Calculated properties

r²SCAN predicts that CaO2Sn in P4mm, no. 99 has a V/N of 17.8 Å3/atom.